DFT results

LiVO2 (I41/amd) by r²SCAN+U => max. atomic moment 1.51 μB, magnetization 0.00 T
Au1 Rb1 Se2 (P2/m, monoclinic) by r²SCAN+rVV10 => calculated energy band gap 0.4 eV
TaRuSb (F-43m) by rev-vdW-DF2 => enthalpy of formation -0.3 eV per atom
Cs1 Ni1 O2 (C2/m, monoclinic) by r²SCAN+U (remark: the magnetic order is undecided) => max. atomic moment 0.82 μB, magnetization 0.13 T, E(lowest non-FM order) − E(FM) 0.0 meV per magnetic atom